Computed values

GeO2 (space group No. 12) by SCAN => calculated electronic band gap 2.8 eV [observed: GeO2 (rutile, P42/mnm): band gap = 4.68 eV]